PBE+D3(BJ) gives Zn₃S₂Se [#21] a mass per unit volume of 5.079 g/cm3, a mean distance to the closest neighbouring atom of 2.388 Å, an a-axis length of 3.787 Å, a b of 6.668 Å, a unit-cell parameter c of 8.785 Å and an average distance from the Zn site to its 2 nearest neighbors of 2.375 Å. PET-OMat-S+D3(BJ) (machine-learned potential) gives Ti3Si3N8 [R-3m] (remark: without LO-TO splitting) a highest Γ-point phonon frequency of 895 1/cm. PET-OMat-S (machine-learned potential) gives Sn₂GeSeTe₂ [#156] a bulk modulus K of 29 GPa. PBE predicts that MoRu₂IrO₈ [#47] has an electronic DOS in a window of about ±0.4 eV centered on the Fermi energy of 0.615 states/eV per atom, a DOS spin polarization near E_F of 8.65 % and a maximum local spin moment of 0.902 Bohr magnetons. PBEsol predicts that HfZrMo₂Si₂ [#26] (+0.8% biaxial strain in the (001) plane) has a cell volume per atom of 16 Å^3/atom. When unstrained MnFeAs (tetragonal, P4/nmm) is measured, the ordered moment is 3.6 μB (for Mn, 290 K). PBEsol predicts that MnFeAs [#189] (-2% biaxial strain in the (0001) plane) has an electronic DOS in a window of about ±0.2 eV centered on the Fermi energy of 0.543 states/eV per atom, a DOS spin polarization near E_F of -55.48 % and a maximum local spin moment of 2.963 Bohr magnetons. PBE gives CsPbClI₂ [#47] (at 2 GPa) a cell volume per atom of 41 Å^3/atom. HSE06@PBE predicts that Li₂TaNbO₆ [#146] (-0.8% uniaxial strain along [11-20]) has a calculated minimum direct band gap of 5.489 eV. PBE gives Mo₃Ni₂Si [#227] a cell volume per atom of 13 Å^3/atom. PET-OMAD-S (machine-learned potential) gives Bi₂O₂Te [#139] a C44 of 27.22 GPa. AM05 gives W2Mo3 [R-3m] (at 10 GPa) an electronic DOS in a window of about ±0.2 eV centered on the Fermi energy of 0.762 states/eV per atom. EAM (force field) predicts that Fe₃Ni₂ [#123] (+0.75% biaxial strain in the (100) plane) has a cell volume per atom of 12 Å^3/atom. PBE gives CsInSn2O6 [P4/mmm] a cell volume per atom of 14 Å^3/atom. PBE gives W₂Co₃Ag [#166] (on the lattice of Ti2Co3Ag) a magnetic moment per atom of 0.9 μB/atom. PBEsol predicts that CdHgZn₂S₄ [#8] has a v_t (polycrystal) of 2.074 km s⁻¹ and a θ_D from elastic constants of 247.4 K. r2SCAN+D3(BJ) predicts that Sn₆PbSi₃ [#8] (-3% uniaxial strain along [100]) has an electronic DOS in a window of about ±0.2 eV centered on the Fermi energy of 0.025 states/eV per atom. PBE gives ZrSnH2 [Pmm2] a calculated band gap of 0.0 eV. PBEsol predicts that Hf₃SiO₈ [#71] (-1.6% uniaxial strain along [010]) has an a-axis length of 6.193 Å, a b of 6.447 Å, a unit-cell parameter c of 6.617 Å, a mass per unit volume of 8.694 g/cm3, a mean distance to the closest neighbouring atom of 1.901 Å and a minimum first-shell coordination distance d_min of Si of 1.787 Å. PBE+D3(BJ) gives WMoP₂Cl₂ [#187] (at 6 GPa) a volumetric change of -7.090 %. mBJ gives Zn₂SSe [#156] (+2% biaxial strain in the (0001) plane, other dimensions held) a m_e* of 0.23 m₀. HSE06 predicts that BaCaHfTiO₆ [#216] (on the lattice of BaSrHfTiO6) has a calculated minimum direct band gap of 3.936 eV. PBEsol gives In3Al5As8 [Cm] an average distance from the As site to its 4 nearest neighbors of 2.524 Å. LDA predicts that Y₂ScBiO₆ [#146] has a m_e* of 3.95 m₀. PBE+SOC gives Nb2SiC [P4/mmm] (-2% biaxial strain in the (001) plane) an electronic DOS in a window of about ±0.2 eV centered on the Fermi energy of 0.510 states/eV per atom and a ⟨v_F⟩ of 5.809 10⁵ m/s. PBE gives Y₃ScHg₄ [#229] an E_form of -0.5 eV/atom. r2SCAN predicts that a sheet of VReSe4 has a m_e* of 0.62 m₀. PBE predicts that Ge2STe [Pm] (+1.6% biaxial strain in the (001) plane) has an a-axis length of 4.419 Å, a b of 4.070 Å, a unit-cell parameter c of 6.003 Å, a mass per unit volume of 4.728 g/cm3, a mean distance to the closest neighbouring atom of 2.566 Å and a minimum first-shell coordination distance d_min of Ge of 2.428 Å. Experimentally, Fe (bct, I4/mmm) has a saturation moment per atom of 2.2 μB (40 K, 0.8 nm film on MgO(001), Au capped, polarised neutron reflection). PBEsol predicts that Fe [I4/mmm] (+1.6% uniaxial strain along [100]) has a magnetic moment per atom of 0.0 μB/atom. PET-OMat-S (machine-learned potential) predicts that BaTeSe [#69] (+0.5% biaxial strain in the (010) plane) has a cell volume per atom of 37 Å^3/atom. MACE-MPA-0 (machine-learned potential) predicts that Bi₂GaInS₆ [#187] has a polycrystalline shear modulus in the Voigt-Reuss-Hill approximation of 8.49 GPa, a Young's modulus (Voigt–Reuss–Hill average) of 24.31 GPa, a C11 of 65.06 GPa, a C12 of 62.28 GPa, a C13 of 49.45 GPa and a C33 of 77.08 GPa. PBEsol gives TiNbSi₄ [#38] (remark: doubtful: it includes the strain energy of another functional's geometry) an E_form of -0.6 eV/atom. PBEsol predicts that Ga₂AlSb₃ [#119] has a mass per unit volume of 5.105 g/cm3, a mean distance to the closest neighbouring atom of 2.653 Å, an a-axis length of 4.338 Å, a unit-cell parameter c of 18.38 Å and an average distance from the Sb site to its 4 nearest neighbors of 2.655 Å.